When neutral aqueous hydrolysis of In(OH)2(H2O)–PH2 (a cluster mimicking InP) at the In–P bond (model with 2 extra explicit waters, bond hydrolysis in pure water) is calculated with PBE0-D3(BJ)/SMD//B3LYP-D4 (remark: this method missed its lab check; includes the metal's uptake of water; the metal may hold too few waters), the Gibbs free energy change from the separated reactants to the product complex at 25 °C is 38.5 kJ/mol. When the W–O bond-breaking reaction of the WO3 model cluster WO2(OH)-OWO2OH with AcOH in water (pathway with the entering group first bound to the metal, at 1 M etchant with 3 more explicit waters) is calculated with PBE0-D3(BJ)/SMD//B3LYP-D4 (remark: this method missed its lab check; includes the metal's uptake of water; the metal may hold too few waters; forms with a further bridge, which can be much lower, were left out), the Gibbs free energy change from the separated reactants to the product complex at 25 °C is -3.6 kJ/mol. We ran r2SCAN-D4/SMD//B3LYP-D4 on the aqueous cleavage of the Mo-N bond of MoO2(OH)-NHMoO2OH (a cluster model of the oxidised surface of a nitride of Mo) by H2O2 (keeping its O-O bond) (3 further explicit waters, etchant at 1 mol/L, a path on which the metal first binds the new group) (remark: this method missed its lab check; includes the metal's uptake of water; the metal may hold too few waters; forms with a further bridge, which can be much lower, were left out) and found that its Gibbs free energy change from the separated reactants to the product complex at 25 °C is -113.7 kJ/mol. When scission of the Si–P linkage in Si(OH)3–PH2 (cluster representing Si:P) by the HF2⁻ anion in water (extra explicit waters: 3, etchant: 1 M, mechanism: associative) is calculated with r2SCAN-D4/SMD//B3LYP-D4 (remark: this method missed its lab check), the Gibbs free energy change from the separated reactants to the product complex at 25 °C is -86.6 kJ/mol.